[r²SCAN] orthorhombic strontium gold arsenide Sr2Au3As (Fmmm): nearest-neighbour bond length d(Au–As) = 2.59 Å, nearest-neighbour bond length d(Sr–Au) = 3.33 Å
[r²SCAN] hexagonal potassium beryllium arsenide KBeAs (P-6m2): nearest-neighbour bond length d(Be–As) = 2.24 Å, nearest-neighbour bond length d(K–Be) = 3.44 Å
[r2SCAN+rVV10] La12Co5Ni (C2/m): nearest-neighbour bond length d(La–Co) = 2.73 Å, nearest-neighbour bond length d(La–Ni) = 2.81 Å
[r²SCAN] hexagonal scandium copper zinc silicide Sc3CuZn3Si2 (P-62m): nearest-neighbour bond length d(Zn–Si) = 2.50 Å, nearest-neighbour bond length d(Cu–Zn) = 2.54 Å, nearest-neighbour bond length d(Sc–Cu) = 2.72 Å
[r2SCAN+rVV10] triclinic C11H8ClN3O (P-1): nearest-neighbour bond length d(H–N) = 1.02 Å, nearest-neighbour bond length d(C–H) = 1.08 Å, nearest-neighbour bond length d(C–O) = 1.23 Å, nearest-neighbour bond length d(C–N) = 1.33 Å, C–C nearest-neighbor distance = 1.38 Å, nearest-neighbour bond length d(C–Cl) = 1.74 Å
[r²SCAN] monoclinic Gd4B4O11F2 (C2/c): nearest-neighbour bond length d(B–O) = 1.36 Å, nearest-neighbour bond length d(Gd–O) = 2.30 Å, nearest-neighbour bond length d(Gd–F) = 2.43 Å
[r²SCAN] cubic plutonium trioxide (Pm-3m): nearest-neighbour bond length d(Pu–O) = 2.05 Å
[r²SCAN] Sr2InGa (P4/mmm): nearest-neighbour bond length d(Sr–Ga) = 3.39 Å, nearest-neighbour bond length d(Sr–In) = 3.50 Å
[r2SCAN+rVV10] Na3Ca2UTe6 (C2/m): nearest-neighbour bond length d(U–Te) = 3.00 Å, nearest-neighbour bond length d(Ca–Te) = 3.15 Å, nearest-neighbour bond length d(Na–Te) = 3.18 Å
[r2SCAN+U+rVV10] trigonal sodium neptunium vanadium chloride NaNpVCl6 (P-31c): nearest-neighbour bond length d(V–Cl) = 2.50 Å, nearest-neighbour bond length d(Np–Cl) = 2.74 Å, nearest-neighbour bond length d(Na–Cl) = 2.79 Å
[r2SCAN+rVV10] rhombohedral Y8Ga3Te4S (R-3m): nearest-neighbour bond length d(Y–Ga) = 2.88 Å, nearest-neighbour bond length d(Y–S) = 2.89 Å, nearest-neighbour bond length d(Y–Te) = 3.08 Å
[r2SCAN+U] MnInVF6 (C2): nearest-neighbour bond length d(V–F) = 1.91 Å, nearest-neighbour bond length d(Mn–F) = 2.11 Å, nearest-neighbour bond length d(In–F) = 2.66 Å
[r²SCAN] V12CoGe3 (Pmmm): V–V nearest-neighbor distance = 2.18 Å, nearest-neighbour bond length d(V–Co) = 2.59 Å, nearest-neighbour bond length d(V–Ge) = 2.60 Å
[r²SCAN] orthorhombic yttrium platinum sulfide Y6PtS4 (Cmcm): nearest-neighbour bond length d(Y–S) = 2.73 Å, nearest-neighbour bond length d(Y–Pt) = 2.84 Å
[r²SCAN] trigonal Na2Pb2Ge2O7 (P-3): nearest-neighbour bond length d(Ge–O) = 1.75 Å, nearest-neighbour bond length d(Pb–O) = 2.23 Å, nearest-neighbour bond length d(Na–O) = 2.40 Å
[r2SCAN+rVV10] monoclinic Ba6Se3I2 (C2/m): nearest-neighbour bond length d(Ba–Se) = 3.23 Å, nearest-neighbour bond length d(Ba–I) = 3.51 Å
[r²SCAN] tetragonal intermetallic Ag2Zn (I4/mmm): nearest-neighbour bond length d(Ag–Zn) = 2.70 Å
[r²SCAN] tetragonal intermetallic Y3TaPd12 (P4/mmm): Pd–Pd nearest-neighbor distance = 2.74 Å, nearest-neighbour bond length d(Ta–Pd) = 2.74 Å, nearest-neighbour bond length d(Y–Pd) = 2.85 Å
[r²SCAN] Ca2SnO4 (P42/ncm): nearest-neighbour bond length d(Sn–O) = 2.02 Å, nearest-neighbour bond length d(Ca–O) = 2.22 Å
[r2SCAN+rVV10] tetragonal intermetallic ZrBi2 (I4/mcm): Bi–Bi nearest-neighbor distance = 3.05 Å, nearest-neighbour bond length d(Zr–Bi) = 3.12 Å
[r²SCAN] hexagonal SrZr6O2F22 (P6_3mc): nearest-neighbour bond length d(Zr–O) = 2.04 Å, nearest-neighbour bond length d(Zr–F) = 2.08 Å, F–F nearest-neighbor distance = 2.43 Å, nearest-neighbour bond length d(Sr–F) = 2.53 Å
[r²SCAN] Pb2OsO6 (P21/c): nearest-neighbour bond length d(Os–O) = 1.85 Å, nearest-neighbour bond length d(Pb–O) = 2.34 Å
[r²SCAN] orthorhombic scandium tin selenide Sc3SnSe2 (Immm): nearest-neighbour bond length d(Sc–Se) = 2.77 Å, nearest-neighbour bond length d(Sc–Sn) = 2.82 Å
[r2SCAN+U] trigonal actinium iron platinum oxide AcFePtO6 (P312): nearest-neighbour bond length d(Fe–O) = 1.88 Å, nearest-neighbour bond length d(Pt–O) = 2.00 Å, nearest-neighbour bond length d(Ac–O) = 2.50 Å
[r²SCAN] Sc6SnP2S3 (C2/m): nearest-neighbour bond length d(Sc–S) = 2.58 Å, nearest-neighbour bond length d(Sc–P) = 2.60 Å, nearest-neighbour bond length d(Sc–Sn) = 2.80 Å
[r²SCAN] monoclinic intermetallic La2Ag7Al3 (P2/m): nearest-neighbour bond length d(Ag–Al) = 2.71 Å, nearest-neighbour bond length d(La–Ag) = 3.17 Å
[r²SCAN] rhombohedral potassium calcium iridium oxide K3CaIrO6 (R-3c): nearest-neighbour bond length d(Ir–O) = 1.91 Å, nearest-neighbour bond length d(Ca–O) = 2.32 Å, nearest-neighbour bond length d(K–O) = 2.76 Å
[r²SCAN] hexagonal Cr4ZnGeN2 (P-6m2): nearest-neighbour bond length d(Cr–N) = 2.02 Å, nearest-neighbour bond length d(Cr–Ge) = 2.59 Å, nearest-neighbour bond length d(Cr–Zn) = 2.72 Å
[r2SCAN+rVV10] CsGdMgSe3 (Cmcm): nearest-neighbour bond length d(Mg–Se) = 2.52 Å, nearest-neighbour bond length d(Gd–Se) = 2.91 Å, nearest-neighbour bond length d(Cs–Se) = 3.63 Å
[r2SCAN+rVV10] orthorhombic CsPH2 (Imm2): nearest-neighbour bond length d(P–H) = 1.43 Å, nearest-neighbour bond length d(Cs–H) = 3.10 Å
[r²SCAN] rhombohedral titanium niobium nitride Ti2NbN (R-3m): nearest-neighbour bond length d(Ti–N) = 2.08 Å, Nb–Nb nearest-neighbor distance = 2.96 Å
[r²SCAN] BaLa3(BO3)4 (R32): nearest-neighbour bond length d(B–O) = 1.37 Å, nearest-neighbour bond length d(La–O) = 2.37 Å, nearest-neighbour bond length d(Ba–O) = 2.71 Å